First-principles data

With HISS, we obtain for cubic Ca1 Ir4 Y1 in F-43m (ε_biax = +1% in the (001) plane) an average DOS within approximately ±0.2 eV of the Fermi level of 0.643 states/eV per atom, a ΔE vs. the undeformed cell of 2.967 meV per atom and an average in-plane normal stress (+ tensile, − compressive) of 2.736 GPa.
Calculations on rhombohedral N2 O2 Pt1 in R-3m (3 GPa) with HSE06+D3 yield a mean atomic volume of 12.6 Å^3/atom.
With PET-OMat-S (machine-learned potential), we obtain for cubic Bi1 Cu1 Sn1 in F-43m a formation energy per atom of 0.09 eV/atom.
With SCAN+rVV10, we obtain for tetragonal ordered AlP0.25As0.5Sb0.25 in P-42m a formation energy per atom of -0.48 eV/atom.
With HSEsol, we obtain for orthorhombic Mo2 Sb1 Sn3 in Fmm2 an average DOS within approximately ±0.2 eV of the Fermi level of 0.316 states/eV per atom.
With r2SCAN+D3(BJ), we obtain for trigonal Hf2 Se6 Sn1 in P-3m1 (+1.5% (0001) biaxial strain, out-of-plane dimension fixed) (remark: without LO-TO splitting) a highest phonon wavenumber at q = 0 (without LO–TO splitting) of 258 cm⁻¹.
With r2SCAN, we obtain for NbTiRuC in P-6m2 a mean atomic volume of 13.2 Å^3/atom.
With vdW-DF3-opt2, we obtain for tetragonal Al1 Ba1 In1 in I4/mmm (remark: without LO-TO splitting) a highest phonon wavenumber at q = 0 (without LO–TO splitting) of 197 cm⁻¹.